Calculated properties

Sn3TeSe5 (P31m)
functional: DD-RSH-CAM with spin-orbit coupling
calculated energy band gap: 0.9 eV